DFT results

Crystal; Symmetry; System; experiment; Method; Calculated electronic band gap [eV]
WMo₃N₄; P6̄m2; +3.38% shear strain between [11-20] and [1-100]; -; PBE; 0.00
YScO₃; R3c; -; YScO3 (amorphous): band gap 6.0 eV (film); HSE06; 6.32